Simulation summary

α-cristobalite SiO2(101) with 4.9 single silanols per nm², adsorbed product of the step O-H* + HfBr4 → O-HfBr3* + HBr, coverage 0.61 per nm² by r²SCAN on r²SCAN+rVV10 geometries (remark: the product may have lower forms) → shift of the vacuum level by the adsorbate (relative to the adsorbate-free surface) 0.40 eV